First-principles data

We ran DD-PBE0 on HSE06 geometries on a Si–Y defect pair (SiHf–YHf) in polar orthorhombic hafnia [#29] (charge 0, spin 1/2, about C1 symmetry, nucleus: O with 1 Si at 1.71 Å and 3 Hf at 2.28 to 2.72 Å, 2.53 Å from the atom with the most spin) (remark: a lower, rearranged state exists; the electron may be partly the host's own) and found that its ¹⁷O isotropic hyperfine coupling constant is -5.77 MHz, its electron–nuclear dipolar coupling constant T for ¹⁷O (A∥ = A_iso + 2T) is -5.08 MHz, its nuclear quadrupole coupling constant of ¹⁷O is -4.45 MHz and its net unpaired spin inside the atomic Voronoi polyhedron is 0.027 electrons.